DFT-PBEsol predicts that monoclinic MoTiSiGe₃ [No. 5] has a longitudinal speed of sound in a polycrystal of 6.253 km/s, a transverse speed of sound in a polycrystal of 3.658 km/s and an elastic Debye temperature of 492.3 K.